Computed values

At the r²SCAN+rVV10 level, the point defect $\mathrm{Co_{Cu}}$ (site 2 of 5) in Ag$_{4}$Cu$_{5}$ [Cm, No. 8] (1 out of 20) (remark: doubtful: it includes the strain energy of another functional's geometry) shows a ΔE$_{sub}$ of 0.66 eV.
According to HSE06 hybrid DFT, NbVB [I4/mmm, No. 139] has a calculated bandgap of 0.00 eV.
At the rev-vdW-DF2 level, VCr$_{5}$Pd$_{2}$ [P-4m2, No. 115] shows a cell volume per atom of 12.6 Å^3/atom.
At the r²SCAN+D3(BJ) level, the point defect $\mathrm{Cl_{Se}}$ (next to 1 Ti and 2 Zr) in ZrTiSe$_{4}$ [P2/m, No. 10] (1 out of 16) shows a ΔE$_{sub}$ of -0.95 eV.
At the PET-OMAD-S (machine-learned potential) level, SnCdHg$_{2}$S$_{4}$ [I-4, No. 82] shows a cell volume per atom of 27.0 Å^3/atom.
According to DFT (PBEsol), Ta$_{2}$Nb$_{3}$Pt [Cmmm, No. 65] has a density of states N(E) averaged over approximately E$_{F}$ ± 0.4 eV of 0.882 states/eV per atom.
According to DFT-LDA, the (100) face of GaAl$_{4}$N$_{5}$ [I-4, No. 82] (10.4 Å thin film) has a CBM depth below vacuum of 5.22 eV.
According to rev-vdW-DF2, In$_{2}$Ga$_{2}$Te$_{5}$S [Cm, No. 8] has a median energy of optical excitations of 2.800 eV and an InGaS$_{3}$–InGaTe$_{3}$ mixing energy (Cmc21 endmembers as reference) of 37.66 meV atom⁻¹.
According to r2SCAN meta-GGA, the point defect $\mathrm{As_{S}}$ (next to 1 Hg and 3 Zn) in Cd$_{2}$HgZn$_{3}$S$_{6}$ [P3m1, No. 156] (1 out of 18) has a ΔE$_{sub}$ of 2.19 eV.
According to HSE06+D3(BJ), a neutral Se-on-S antisite in Ga4Se3S [Pmn21] (32-atom cell, from the pure elements) (remark: doubtful: it includes the strain energy of another functional's geometry) has an E$_{form}$ of 0.24 eV.
According to r2SCAN meta-GGA, a (10-11) film of Ir3Sn4 (about 7 Å thick, with Si for the outermost Sn) (remark: doubtful) has a density of states N(E) averaged over approximately E$_{F}$ ± 0.2 eV of 0.367 states/eV per atom.
At the DFT (PBEsol) level, the point defect $\mathrm{Ge_{Ag}}$ in tetragonal AgGaS$_{2}$ (1 out of 8) shows a ΔE$_{sub}$ of 1.98 eV.